Simulation summary

According to PW91, MnCoNi2 in Pmmm (remark: not the ground state) has a net magnetization of 1.38 μB per atom.
At the RPBE level, PtPd4CoSi3 in Pm shows a net magnetization of 0.13 μB per atom.
At the DFT (r2SCAN) level, Ta3VO8 in P2/m shows a net magnetization of 0.28 μB per atom.
According to DFT (PBE), MnFe2CoNi8 in Pmmm has a net magnetization of 1.26 μB per atom.
At the DFT (r2SCAN) level, Co3ZnN in Pm-3m shows a net magnetization of 0.74 μB per atom.
At the PBE+D3(BJ) level, SbVS4 in P-6m2 (on the lattice of SbVSe4) shows a net magnetization of 0.17 μB per atom.
At the PBE+U level, Ba4MnOs2O12 in R3m shows a net magnetization of 0.16 μB per atom.
According to DFT (PBEsol), YFeS3 in Pm-3m has a net magnetization of 0.52 μB per atom.
At the DFT (PBE) level, MoFeNi2 in P4/mmm shows a net magnetization of 0.88 μB per atom.
According to revTPSS, NiRhCo2 in P3m1 (on the lattice of RuRhCo2) has a net magnetization of 1.20 μB per atom.
According to DFT (PBEsol), MnSe in P6_3/mmc (+3.6% biaxial strain parallel to (11-20), zero out-of-plane strain) (remark: not the ground state) has a net magnetization of 2.10 μB per atom.
According to WC, SmS in Fm-3m (-1% uniaxial strain along [110]) has a net magnetization of 2.92 μB per atom.
According to DFT (PBE), BiFe2AlO6 in R3 (-4.5% biaxial strain parallel to (0001), zero out-of-plane strain) has a net magnetization of 0.00 μB per atom.
According to DFT (PBE), Na4RhO4 in I4/m has a net magnetization of 0.33 μB per atom.
At the DFT (PBEsol) level, Ni3Zn in Pm-3m (same cell size and shape as Ni3Si) shows a net magnetization of 0.31 μB per atom.
According to DFT (r2SCAN), an ultrathin sheet of VS2 (same cell size and shape as VSe2) (remark: doubtful) has a net magnetization of 0.34 μB per atom.
At the DFT (PBE) level, GdScTe2 in R-3m (+0.8% uniaxial strain parallel to [1-100]) shows a net magnetization of 1.68 μB per atom.
According to SCAN, B2 PdMn in Pm-3m has a net magnetization of 0.00 μB per atom.
According to PBE+U, AuFeZr2F11 in C2/m has a net magnetization of 0.27 μB per atom.
According to DFT-LDA, CuCoNi2 in F-43m has a net magnetization of 0.64 μB per atom.
According to DFT (PBEsol), CoTa2O6 in P4_2/mnm (magnetic moments reversed on every other (001) plane) has a net magnetization of 0.00 μB per atom.
At the r2SCAN+rVV10 level, WReS4 in P-6m2 (P = 4.5 GPa) shows a net magnetization of 0.12 μB per atom.
At the DFT (r2SCAN) level, Li3Cr2Fe2O8 in C2/m shows a net magnetization of 1.00 μB per atom.
According to DFT (PBEsol), Hf2VN3 in P2_1/m has a net magnetization of 0.16 μB per atom.
At the DFT-LDA level, Fe3Pt2 in P4/mmm (ferromagnetically ordered) shows a net magnetization of 1.80 μB per atom.
According to PBE+U, TiCr2O6 in P4_2/mnm has a net magnetization of 0.44 μB per atom.
According to DFT (PBEsol), MgCd2CuO4 in R3m has a net magnetization of 0.07 μB per atom.
According to DFT (PBEsol), MgFeTe2 in P3m1 has a net magnetization of 0.91 μB per atom.
According to DFT (r2SCAN), Sr3HfMoO7 in I4mm has a net magnetization of 0.14 μB per atom.
According to DFT (PBE), Mn2PtPdNi4 in Pmmm has a net magnetization of 1.15 μB per atom.
According to DFT (r2SCAN), PdRuCo8 in P2/m (-3% biaxial strain parallel to (010), zero out-of-plane strain) has a net magnetization of 1.53 μB per atom.
At the PW91 level, VC in Fm-3m (same cell size and shape as TaC) shows a net magnetization of 0.00 μB per atom.